DFT results

A (001)-oriented surface of ZrAsSe (Immm, No. 71) was studied in r2SCAN+D4, where its surface energy equals 0.79 J/m2.

Within revTPSS, Fe₆BP₂ (P6̄2m, No. 189) is found to have a density of 7.45 g/cm³ and a states at Fermi level of 0.55 per eV per atom.

Within PBEsol+DMFT at 600 K with a fixed double counting, paramagnetic, ScTi₃Co₃Pd₉ (P3̄m1, No. 164) (double counting: fixed, bands: pbesol, kelvin: 600) is found to have a paramagnet's gap by DMFT of 0.0 eV, a mass enhancement by DMFT of 2.01, an electronic heat capacity coefficient γ by DMFT, per formula unit of 93.9 mJ/(mol K²), a paramagnet's largest lasting local moment along one axis by DMFT of 0.83 μB and a largest instantaneous local moment along one axis by DMFT of 1.62 μB.

Within r²SCAN, the (010) surface of OsSb2O6 (C2/c) (remark: may be polar) is found to have a surface energy of 0.88 J/m2.

SrCO3 (P63/mmc) was studied in HSE06, where its computed band gap equals 5.04 eV.

Within r2SCAN+rVV10, Mg₃Al₂Sb₂ (R3̄m, No. 166) is found to have a density of 3.79 g/cm³, a cohesive energy of 2.87 eV/atom and a states at Fermi level of 0.228 per eV per atom.

Within r2SCAN+rVV10, Ti₅CO₅ (C2/m, No. 12) is found to have a net moment of 0.00 μB/atom.

Within r2SCAN+U, RbU₂O₆ (P4mm, No. 99) is found to have a bulk modulus of 147 GPa.

U3N5 (C2/c) was studied in r²SCAN, where its density equals 11.45 g/cm³, its energy above competing phases equals 18 meV/atom, its cohesive energy equals 6.69 eV/atom and its states at Fermi level equals 0.17 per eV per atom.

ScMg₃TiSb₄ (P6₃/mmc, No. 194) was studied in r2SCAN+rVV10, where its volume equals 23.7 Å³/atom.

Within r²SCAN, KV₄S₈ (P6̄m2, No. 187) (remark: the magnetic order is undecided) is found to have a net moment of 0.00 μB/atom.

Na₃Cd₄VS₈ (P4̄, No. 81) was studied in r2SCAN+rVV10, where its net moment equals 0.00 μB/atom.